Computed values

Compound, Symmetry, System, Method, Displacement of Sn from the lattice site [Å]
rhombohedral ZnInGaO4, R3m, "tin on the zinc site, modeled as ordered, charge state q = +2", r²SCAN, 0.07